DFT results

HfZrInC [R3m] was studied in r2SCAN meta-GGA, where its imaginary dielectric function ε<sub>2</sub> (interband only) at 3 eV equals 14 and its imaginary dielectric function ε<sub>2</sub> (interband only) at 5 eV equals 8.9.
Within r2SCAN meta-GGA, Co3Al [Fm-3m] is found to have an imaginary dielectric function ε<sub>2</sub> (interband only) at 0.5 eV of 14, an imaginary dielectric function ε<sub>2</sub> (interband only) at 0.75 eV of 9.7, an imaginary dielectric function ε<sub>2</sub> (interband only) at 1 eV of 25, an imaginary dielectric function ε<sub>2</sub> (interband only) at 1.25 eV of 30, an imaginary dielectric function ε<sub>2</sub> (interband only) at 1.5 eV of 24 and an imaginary dielectric function ε<sub>2</sub> (interband only) at 2 eV of 12.
La2Cu3Si [Fmmm] was studied in r2SCAN meta-GGA, where its imaginary dielectric function ε<sub>2</sub> (interband only) at 0.5 eV equals 72, its imaginary dielectric function ε<sub>2</sub> (interband only) at 0.75 eV equals 57, its imaginary dielectric function ε<sub>2</sub> (interband only) at 1 eV equals 42, its imaginary dielectric function ε<sub>2</sub> (interband only) at 1.25 eV equals 25, its imaginary dielectric function ε<sub>2</sub> (interband only) at 1.5 eV equals 19 and its imaginary dielectric function ε<sub>2</sub> (interband only) at 2 eV equals 14.
Within r2SCAN meta-GGA, Sr<sub>2</sub>Au<sub>3</sub>Zn<sub>4</sub>Ga [P-4m2] is found to have an imaginary dielectric function ε<sub>2</sub> (interband only) at 0.5 eV of 82, an imaginary dielectric function ε<sub>2</sub> (interband only) at 0.75 eV of 38, an imaginary dielectric function ε<sub>2</sub> (interband only) at 1 eV of 36, an imaginary dielectric function ε<sub>2</sub> (interband only) at 1.25 eV of 32, an imaginary dielectric function ε<sub>2</sub> (interband only) at 1.5 eV of 28 and an imaginary dielectric function ε<sub>2</sub> (interband only) at 2 eV of 17.
BaSrAu<sub>4</sub> [P6/mmm] was studied in r2SCAN meta-GGA, where its imaginary dielectric function ε<sub>2</sub> (interband only) at 3 eV equals 5.9 and its imaginary dielectric function ε<sub>2</sub> (interband only) at 5 eV equals 5.4.
Ti<sub>4</sub>Fe<sub>3</sub>Pd [P4/mmm] was studied in r2SCAN meta-GGA, where its imaginary dielectric function ε<sub>2</sub> (interband only) at 0.5 eV equals 28, its imaginary dielectric function ε<sub>2</sub> (interband only) at 0.75 eV equals 36, its imaginary dielectric function ε<sub>2</sub> (interband only) at 1 eV equals 33, its imaginary dielectric function ε<sub>2</sub> (interband only) at 1.25 eV equals 30, its imaginary dielectric function ε<sub>2</sub> (interband only) at 1.5 eV equals 32 and its imaginary dielectric function ε<sub>2</sub> (interband only) at 2 eV equals 18.
YCuSi<sub>3</sub> [P2/m] was studied in r2SCAN meta-GGA, where its imaginary dielectric function ε<sub>2</sub> (interband only) at 0.5 eV equals 61, its imaginary dielectric function ε<sub>2</sub> (interband only) at 0.75 eV equals 48, its imaginary dielectric function ε<sub>2</sub> (interband only) at 1 eV equals 33, its imaginary dielectric function ε<sub>2</sub> (interband only) at 1.25 eV equals 30, its imaginary dielectric function ε<sub>2</sub> (interband only) at 1.5 eV equals 25 and its imaginary dielectric function ε<sub>2</sub> (interband only) at 2 eV equals 24.
Within r2SCAN meta-GGA, Au<sub>2</sub>P<sub>3</sub> [C2/m] is found to have an imaginary dielectric function ε<sub>2</sub> (interband only) at 3 eV of 15 and an imaginary dielectric function ε<sub>2</sub> (interband only) at 5 eV of 13.
Y<sub>4</sub>Au<sub>3</sub>Si [Pmm2] was studied in r2SCAN meta-GGA, where its imaginary dielectric function ε<sub>2</sub> (interband only) at 3 eV equals 6.4 and its imaginary dielectric function ε<sub>2</sub> (interband only) at 5 eV equals 8.1.
TiPd6Au5 [Cmmm] was studied in r2SCAN meta-GGA, where its imaginary dielectric function ε<sub>2</sub> (interband only) at 0.5 eV equals 66, its imaginary dielectric function ε<sub>2</sub> (interband only) at 0.75 eV equals 48, its imaginary dielectric function ε<sub>2</sub> (interband only) at 1 eV equals 40, its imaginary dielectric function ε<sub>2</sub> (interband only) at 1.25 eV equals 40, its imaginary dielectric function ε<sub>2</sub> (interband only) at 1.5 eV equals 43 and its imaginary dielectric function ε<sub>2</sub> (interband only) at 2 eV equals 28.
SrLa<sub>5</sub>N<sub>6</sub> [C2/m] was studied in r2SCAN meta-GGA, where its imaginary dielectric function ε<sub>2</sub> (interband only) at 3 eV equals 3.4 and its imaginary dielectric function ε<sub>2</sub> (interband only) at 5 eV equals 5.6.
Within r2SCAN meta-GGA, CaHfTiIr2 [I-4m2, no. 119] is found to have an imaginary dielectric function ε<sub>2</sub> (interband only) at 3 eV of 11 and an imaginary dielectric function ε<sub>2</sub> (interband only) at 5 eV of 10.
YMn2P2 [I4/mmm, no. 139] was studied in r2SCAN meta-GGA, where its imaginary dielectric function ε<sub>2</sub> (interband only) at 3 eV equals 12 and its imaginary dielectric function ε<sub>2</sub> (interband only) at 5 eV equals 8.7.
Within r2SCAN meta-GGA, Ti<sub>4</sub>IrGa [C2/m] is found to have an imaginary dielectric function ε<sub>2</sub> (interband only) at 3 eV of 16 and an imaginary dielectric function ε<sub>2</sub> (interband only) at 5 eV of 10.
Within r2SCAN meta-GGA, La3CuAg2 [P4/mmm] is found to have an imaginary dielectric function ε<sub>2</sub> (interband only) at 0.5 eV of 43, an imaginary dielectric function ε<sub>2</sub> (interband only) at 0.75 eV of 29, an imaginary dielectric function ε<sub>2</sub> (interband only) at 1 eV of 21, an imaginary dielectric function ε<sub>2</sub> (interband only) at 1.25 eV of 18, an imaginary dielectric function ε<sub>2</sub> (interband only) at 1.5 eV of 16 and an imaginary dielectric function ε<sub>2</sub> (interband only) at 2 eV of 12.
Within r2SCAN meta-GGA, Hf<sub>2</sub>TiNiCu<sub>2</sub>Al<sub>3</sub> [Amm2] is found to have an imaginary dielectric function ε<sub>2</sub> (interband only) at 3 eV of 14 and an imaginary dielectric function ε<sub>2</sub> (interband only) at 5 eV of 9.5.